DFT results

| formula | symmetry | theory | hole mass (harmonic mean over directions) [m_e] |
|---|---|---|---|
| GaAlAg2Se4 | I-4 | MS2 | 0.368 |
| MoWS2Se2 | P-6m2 | DFT-LDA | 0.748 |